Within PBEsol ΔSCF on HSE06 geometries, an Al atom (bonded to 1 F at 1.73 Å and 4 O at 1.80 to 1.96 Å; bonded to the added F; 1.7 Å into the amorphous Al2O3 from the interface) at an O vacancy with added F (charge +1; 1.4 Å into the amorphous Al2O3 from the interface) in a stack of amorphous-Al2O3/bixbyite-In2O3(001) stack (remark: atoms' shifts narrowly missed their lab check; one small model of the interface; the frozen core made Al's shifts 12% off in test molecules) is found to have an Al 2p XPS peak shift toward higher binding energy from the average position inside the amorphous Al2O3 before the defect is introduced of 0.34 eV, an initial-state (IS) core-level shift ΔEIS of Al 2p, with the mean binding energy inside the defect-free amorphous Al2O3 taken as zero of 0.33 eV and a core-hole screening part of the aluminum 2p XPS peak shift from the mean position inside the defect-free amorphous Al2O3 layer of 0.01 eV. Al on Hf's site next to F on O's site in HfZrO4 (Pc) (polar orthorhombic phase, Hf and Zr in alternate (001) planes, charge -2, on the O site with 2 Hf at 2.04 to 2.13 Å and 1 Zr at 2.17 Å, atom: Al with 5 O at 1.89 to 2.00 Å and 1 F at 1.92 Å, part of the defect) was studied in HSE06 ΔSCF on r²SCAN geometries (remark: such values missed their lab check, which had only other elements), where its ΔEB(Al 2p) relative to Al_Hf (q = -1) equals 0.04 eV. An Al atom (bonded to 5 O at 1.74 to 2.06 Å; 3.5 Å from the defect's centre; 2.1 Å into the amorphous Al2O3 from the interface) at an O vacancy with added S (charge +4; 1.3 Å into the amorphous In3GaZn2O8 from the interface) in a stack of amorphous Al2O3 film on amorphous In3GaZn2O8 was studied in r²SCAN ΔSCF on HSE06 geometries (remark: atoms' shifts narrowly missed their lab check; one small model of the interface; includes a wider rearrangement of the stack; atoms move off their sites; the passivant doesn't stay bonded at the defect; the frozen core made Al's shifts 12% off in test molecules), where its Al 2p XPS peak shift toward higher binding energy from the average position inside the amorphous Al2O3 before the defect is introduced equals 1.73 eV. Within PBEsol ΔSCF on HSE06 geometries, an Al atom (bonded to 4 O at 1.78 to 1.91 Å and 1 Al at 2.75 Å; 1.8 Å from the defect's centre; 4.0 Å into the amorphous Al2O3 from the interface) at an O vacancy (charge 0; 2.6 Å into the amorphous Al2O3 from the interface) in a stack of amorphous Al2O3 film on a β-Ga2O3(-201) substrate (remark: atoms' shifts narrowly missed their lab check; one small model of the interface; the glass has partly ordered; the frozen core made Al's shifts 12% off in test molecules) is found to have a change in the same atom's Al 2p binding energy on introducing the defect of -0.23 eV, a ΔEB^initial(Al 2p) vs. the same atom without the defect of 0.22 eV and a final-state contribution to the Al 2p core-level shift relative to the same atom without the defect of -0.45 eV. Within PBEsol ΔSCF on r²SCAN geometries, the vacancy–yttrium complex (V_{Al}–Y_{Al}) in α-aluminium oxide (R-3c) (charge -3, atom: Al with 6 O at 1.79 to 2.00 Å, 2.5 Å from the defect) (remark: such values missed their lab check, which had only other elements) is found to have an Al 2p core-level shift relative to the perfect crystal of -1.58 eV. Within PBEsol ΔSCF on HSE06 geometries, an Al atom (bonded to 2 O at 1.77 to 1.78 Å and 1 C at 1.97 Å; 1.9 Å from the defect's centre; 1.1 Å into the amorphous Al2O3 from the interface at the C face (000-1) of 4H-SiC) at an O vacancy (charge 0; 1.8 Å into the amorphous Al2O3 from the interface at the C face (000-1) of 4H-SiC) in a stack of Al2O3 on a 4H-SiC(0001) substrate (remark: atoms' shifts narrowly missed their lab check; one small model of the interface; the frozen core made Al's shifts 12% off in test molecules) is found to have an Al 2p XPS peak shift toward higher binding energy from the average position inside the amorphous Al2O3 before the defect is introduced of -0.86 eV, an initial-state (IS) core-level shift ΔEIS of Al 2p, with the mean binding energy inside the defect-free amorphous Al2O3 taken as zero of 0.14 eV and a core-hole screening part of the aluminum 2p XPS peak shift from the mean position inside the defect-free amorphous Al2O3 layer of -1.00 eV. An Al atom (bonded to 4 O at 1.74 to 1.85 Å; 3.2 Å from the defect's centre; 1.0 Å into the amorphous Al2O3 from the interface) at an O vacancy with added H (charge +3; 0.4 Å into the amorphous InGaZnO4 from the interface) in a stack of amorphous Al2O3 film on amorphous InGaZnO4 was studied in r²SCAN ΔSCF on HSE06 geometries (remark: atoms' shifts narrowly missed their lab check; one small model of the interface; includes a wider rearrangement of the stack; an unsure alignment; atoms move off their sites; the passivant doesn't stay bonded at the defect; the frozen core made Al's shifts 12% off in test molecules), where its change in the same atom's Al 2p binding energy on introducing the defect equals 1.60 eV. Within r²SCAN ΔSCF on HSE06 geometries, an Al atom (bonded to 3 N at 1.85 to 1.89 Å; 2.0 Å from the defect's centre; 5.8 Å into the Al0.25Ga0.75N from the interface at the metal face (0001) of Al0.25Ga0.75N) at an N vacancy (charge +1; 5.8 Å into the Al0.25Ga0.75N from the interface at the N face (000-1) of Al0.25Ga0.75N) in a stack of Al0.25Ga0.75N/Si3N4 heterostructure formed on the polar surfaces of Al0.25Ga0.75N (remark: atoms' shifts narrowly missed their lab check; one small model of the interface; the frozen core made Al's shifts 12% off in test molecules) is found to have an Al 2p binding energy minus its average over interior sites of the Al0.25Ga0.75N without the defect of 0.54 eV. Within r²SCAN ΔSCF, the sulfur–aluminum complex (S_{C}–Al_{C}) in carbon (Fd-3m) (charge +1, atom: Al with 6 C at 1.73 to 2.16 Å and 1 S at 2.06 Å, part of the defect) (remark: such values missed their lab check, which had only other elements; one k-point can split like atoms by about 0.3 eV) is found to have a ΔEB(Al 2p) relative to Al_C (q = -1) of 3.32 eV, an Al 2p initial-state CLS vs. Al_C (q = -1) of 3.30 eV and a final-state contribution to the Al 2p core-level shift relative to Al on the C site in charge state -1 of 0.02 eV. Within PBEsol ΔSCF on HSE06 geometries, an Al atom (bonded to 5 O at 1.80 to 2.00 Å; 2.6 Å from the defect's centre; 3.3 Å into the amorphous Al2O3 from the interface) at an O vacancy (charge +2; 3.1 Å into the amorphous Al2O3 from the interface) in a stack of amorphous HfO2 on amorphous Al2O3 (remark: atoms' shifts narrowly missed their lab check; one small model of the interface; atoms move off their sites; the defect has rebonded away from its first site; the frozen core made Al's shifts 12% off in test molecules) is found to have a change in the same atom's Al 2p binding energy on introducing the defect of 1.14 eV, a ΔEB^initial(Al 2p) vs. the same atom without the defect of 1.20 eV and a final-state contribution to the Al 2p core-level shift relative to the same atom without the defect of -0.06 eV. Within r²SCAN ΔSCF, an Al atom (bonded to 1 O at 1.92 Å, 1 C at 2.05 Å and 4 Ti at 2.76 to 3.00 Å; bonded to the added C; in the electrode's outer plane) at interstitial C (0.5 Å outside the electrode's outer plane) in a stack of Ti3AlC(001)/m-HfO2(001)/Ti3AlC(001) stack (remark: atoms' shifts narrowly missed their lab check; one small model of the interface; the stack's own moments are left out; the frozen core made Al's shifts 12% off in test molecules) is found to have a change in the same atom's Al 2p binding energy on introducing the defect of 0.28 eV.